We ran HSE06 on melt-quenched amorphous Ge₂₁Te₁₇.₄S₆₁.₆ (at.%) (remark: a learned potential made the glass) and found that its calculated electronic gap not counting tail states is 2.44 eV. When amorphous Ge31As27S37.4Se4.6 is calculated with r²SCAN+D3 (remark: a learned potential made the glass), the calculated electronic gap not counting tail states is 1.53 eV. When amorphous Ge32Sb10Te58 is calculated with r²SCAN+D3 (remark: a learned potential made the glass), the calculated electronic gap not counting tail states is 0.85 eV. We ran HSE06 on melt-quenched amorphous Te₆₀As₄₀ (remark: a learned potential made the glass) and found that its calculated electronic gap not counting tail states is 1.29 eV.